DFT results

According to optB88-vdW//rev-vdW-DF2, the reaction Ta(CH3O)5(g) + 2 SiHCl3(g) → TaSi2(s) + 5 CO(g) + 11/2 H2(g) + 6 HCl(g) (remark: this method missed its lab check, putting depositions too far uphill) has an electronic contribution to the reaction energy of 15.28 eV, a Gibbs free energy of reaction at 200 °C and 1 bar partial pressure of each gas of 4.95 eV, a Gibbs free energy of reaction at 300 °C and 1 bar partial pressure of each gas of 3.19 eV and a Gibbs free energy of reaction at 400 °C and 1 bar partial pressure of each gas of 1.43 eV.
At the DFT-r2SCAN level, YAu$_{2}$ in I4/mmm shows a lattice parameter a of 3.7261 Å and a c lattice constant of 9.017 Å. As measured, it has a = 3.691, c = 8.959 Å (MoSi2 type).
According to r2SCAN with HSE06 band edges, interstitial Au in bixbyite Y$_{2}$O$_{3}$ (in the growth that favours it most, with chemical potentials relative to the elements of 0 eV for Au) (remark: a lower state may be missing; the guest may have taken a host atom's site; not checked against measurements) has a formation energy (charge -1, Fermi level at VBM) of 8.56 eV.
According to HSE06+rVV10 on r2SCAN+rVV10 geometries, lone W atom on a substrate-free h-BN monolayer having a single vacancy at an N site (remark: the same calculation in r2SCAN+rVV10 missed its lab check) has an adsorption energy at the most stable site, relative to the isolated atom (positive = bound) of 4.73 eV, a saddle-point energy for passing through, measured from the free-atom limit of -1.98 eV, an energy at the global minimum site vs. adatom on the pristine sheet of -4.40 eV and an energy of the penetration transition state referenced to the adatom on the pristine sheet of -1.65 eV.
According to HSE06 on r2SCAN geometries (VASP), In on Si's site at the extrinsic stacking fault on (111) in Si in Fd-3m (charge 0, with its carrier, as in a heavily doped crystal, relative to its site in the bulk) (remark: not checked against measurements; the cell has little or no gap) has a site energy at 1.2 Å from the fault center (cubic stacking) of -0.094 eV and a site energy at 2.0 Å from the fault center (hexagonal stacking) of -0.125 eV.
At the DFT-HSE06 level, interstitial Ti in HfZrO4 in Cmmm (remark: a lower state may be missing; this method missed its lab check on levels) shows an emission FWHM at room temperature for hole capture in charge state +3 of 0.71 eV.
According to DFT-HSE06, O at the N position in hexagonal GaN (remark: this method missed its lab check) has a maximum stable charge state, q$_{max}$ of 1 e and a lowest stable defect charge state of 0.00 e.
At the DFT-r2SCAN level, $\mathrm{Si_{i}}$ migration in Ta$_{4}$N$_{5}$ in I4/m (remark: not checked against measurements) shows a migration barrier in all three dimensions of 4.37 eV and a dissolution energy of Si at the rate-limiting saddle point (reference: bulk silicon) of 7.12 eV.